orthorhombic Ni₂Si (dinickel silicide) (space group Pnma), randomly distributed Cl_Si substitutional defects, Si-site fraction 19%, overall site fraction 6.2/100 by PBEsol (remark: many defects may have changed form on relaxing) -> typical Cl–Cl NN distance 3.06 Å, typical distance d(Cl–Si) to the closest Si atom 3.20 Å, typical distance d(Cl–Ni) to the closest Ni atom 2.23 Å, typical Si–Si NN distance 3.10 Å, typical distance d(Si–Ni) to the closest Ni atom 2.26 Å, typical Ni–Ni NN distance 2.50 Å